First-principles data

formula	space group	case	functional	result
Na3TeF	Pm-3m, No. 221	under biaxial strain of +0.5% in the (001) plane	LMBJ	theoretical Eg (direct) 4.792 eV
Au8Li	I4/mmm, No. 139	-	HSE06	theoretical band gap 0.0 eV
Al4SiO8	C2/m, No. 12	-3.6% biaxial strain in (001), no Poisson relaxation	PBEsol	CBM effective mass 0.43 m₀
MoTlOCl4	C2, No. 5	uniaxial [001] strain of +3%	PBEsol+SOC	net spin moment 0.1 Bohr magnetons per atom